Calculated properties

[r²SCAN+rVV10] orthorhombic GaSeF [Pnnm]: layer spacing in the crystal = 5.86 Å, shortest contact between layers = 2.76 Å
[DFT (r2SCAN)] rhombohedral Mg₂PtZn₃ [R3̄m], (011̄2) facet, terminated by half a plane of Zn over Mg: outer atoms move out from slab middle (Zn) = -0.10 Å
[hybrid DFT (HSE06)] hexagonal In₂BP₃O₁₂ [P6₃/m], (101̄2) facet, terminated by O (out of InO) over half a plane of O, half a plane of O, half a plane of O, half a plane of O, P, P, In (out of InO) and 2 O, from the bulk band edges: electron affinity = 4.49 eV
[r²SCAN+rVV10] CaTe2 [Pa-3], self-trapped hole: trapping energy = 0.04 eV, level above valence band = 0.32 eV, distortion energy = 0.28 eV, hopping barrier = 0.03 eV
[r²SCAN with HSE06 band edges] benitoite-type BaSi₄O₉, chlorine substitutional on oxygen, crystallographic site 12l, frac. coords. 0.11 0.44 0.11, growth regime where the defect forms most easily: formation energy with Fermi level in mid gap = 2.45 eV
[DFT (r2SCAN)] Sr2InOsO6 [P21/c], (001) surface, ending in 2 O over InOs, from the bulk band edges: electron affinity = 3.43 eV
[hybrid DFT (HSE06)] Al2SiO5 [Pnnm], interstitial Al (remark: further charges may be stable): transition level above valence band (+3/+2) = 2.32 eV, transition level below conduction band (+3/+2) = 4.51 eV, transition level above valence band (+2/+1) = 3.37 eV, transition level below conduction band (+2/+1) = 3.45 eV
[DFT (r2SCAN)] monoclinic MoTe₂O₇ [P2₁/c], (0 1 0) facet, terminated by O over O, Te, O and MoO: surface energy = 0.42 J/m²
[r²SCAN with HSE06 band edges] orthorhombic Ba₃CaSi₂ [Ibam], phosphorus substitutional on silicon, at the allowed chemical potentials that minimize its formation energy (remark: further charges may be stable): formation energy with Fermi level at valence band top (charge +1) = -0.18 eV, formation energy with Fermi level at valence band top (charge 0) = 0.16 eV
[hybrid DFT (HSE06)] orthorhombic NaNb₆O₁₅F [Amm2], (0 1 0) facet, terminated by Nb₂O₃ over O, from the bulk band edges: ionization potential = 8.74 eV
[hybrid DFT (HSE06)] c-In₂O₃, carbon substitutional on oxygen next to interstitial hydrogen (remark: C_O–H_i(+7) may not be converged; C_O(+6) may not be converged): binding energy (positive if they attract) (Fermi level at the host's own trapped hole's level) = -1.51 eV
[hybrid DFT (HSE06)] ZnSe, aluminum substitutional on zinc next to a vacant zinc site (remark: the host may rearrange around Al_Zn–v_Zn(+1)): transition level above valence band (+1/0) = 0.32 eV, transition level below conduction band (+1/0) = 2.09 eV
[DFT (r2SCAN)] thortveitite-type Mg2As2O7 [C2/m], (010) surface, ending in Mg over 2 O: filled surface states above valence top = 0.39 eV, tensile surface stress averaged over directions = 0.6 N/m
[r²SCAN+rVV10] Bi-IV [Cmce], (100) surface, ending in Bi over 2 Bi: work function = 4.02 eV [expt.: Bi (R-3m): work function = 4.22 eV (photoelectric)]
[r²SCAN+rVV10] orthorhombic MgCd₃Te₄ [Amm2], electron self-trapping (remark: no self-trapped carrier was found): trapping energy = 0.00 eV
[r²SCAN with HSE06 band edges] monoclinic Ag₂CO₃, interstitial hydrogen (remark: further charges may be stable): transition level above valence band (+1/-1) = 1.55 eV, transition level below conduction band (+1/-1) = 0.33 eV